First-principles data

HSE gives ordered SrZr0.75Ti0.25O3 (space group P-1) a net magnetic moment μ of 0.0 μ_B/atom.
r²SCAN gives InNa (space group Fd-3m) a net magnetic moment μ of 0.0 μ_B/atom.
r²SCAN+rVV10 predicts that Hg2Tl7 (space group C2/m) has a net magnetic moment μ of 0.0 μ_B/atom.
r²SCAN gives Ge5Mn12 (space group R32) (remark: the magnetic order is undecided) a net magnetic moment μ of 0.8 μ_B/atom.
r²SCANh predicts that NiAlTeO6 (space group Pc) (remark: the magnetic order is undecided) has a net magnetic moment μ of 0.0 μ_B/atom.
HSE predicts that zinc-blende ZnSe (space group F-43m) has a net magnetic moment μ of 0.0 μ_B/atom.
r²SCAN gives WMn2Ni9 (space group P4/mmm) a net magnetic moment μ of 0.0 μ_B/atom.
vdW-DF-cx gives Tb2MgNi2 (space group P4/mbm) (remark: 4f moments left out) a net magnetic moment μ of 0.0 μ_B/atom.
r²SCAN predicts that pyrochlore Gd2O7Ti2 has a net magnetic moment μ of 0.0 μ_B/atom.
r²SCAN predicts that Au2Y (space group Imma) has a net magnetic moment μ of 0.0 μ_B/atom.
HSE gives ZnZrNb2O8 (space group P2) a net magnetic moment μ of 0.0 μ_B/atom.
r²SCAN predicts that Fe6Ge6Tb (space group Cmcm) (remark: 4f moments left out) has a net magnetic moment μ of 0.0 μ_B/atom.
vdW-DF-cx gives NNd2 (space group R-3m) (remark: 4f moments left out) a net magnetic moment μ of 0.2 μ_B/atom.
PBE0 predicts that CuFeO3 (space group R-3) has a net magnetic moment μ of 0.6 μ_B/atom.
r²SCAN predicts that AlAu2Ca (space group Pnma) has a net magnetic moment μ of 0.0 μ_B/atom.
r²SCAN gives LiO3V (space group R-3) a net magnetic moment μ of 0.0 μ_B/atom.